- Ca₃Mn₂S₇Tl₄ [P3m1, no. 156]: DFT-r2SCAN mass per unit volume 5.00 g cm⁻³, energy above the lowest-energy combination of other phases 27 meV/atom, cohesive energy 3.95 eV per atom
- LiO₃P [C2/c, no. 15]: DFT-HSE06 formation energy -2.4 eV per atom [experiment: LiO3P (monoclinic, P2/c): formation enthalpy -1254.8 kJ/mol, or -2.601 eV/atom (298 K)]